Calculated properties

We ran transition-state theory on r²SCAN+rVV10 on the reaction O-[C3H9Si]* + HfCp(NMe2)3 → O-Hf(C5H5)(NMe2)2* + [C3H9Si]NMe2 (HfCp(NMe2)3 = (cyclopentadienyl)tris(dimethylamido)hafnium) at a full inhibitor layer of (dimethylamino)trimethylsilane (bound by SiMe3(NMe2) + H* → SiC3H9* + C2H7N; 2.8 per nm²), less one molecule per cell, on amorphous SiO₂ film surface with an areal OH density of 4.1/nm² (1.45 nm² surface unit cell, gas-phase pressure of 10 Pa) (remark: not checked against measurements; one patch of a glass that a learned potential made; the slab has a lower form; with estimated vibrations) and found that its log10 of the prefactor of the reaction from the adsorbed state in s⁻¹ (250 °C) is 11.5 and its log10 of the rate constant of the reaction from the adsorbed state in s⁻¹ (250 °C) is -13.5.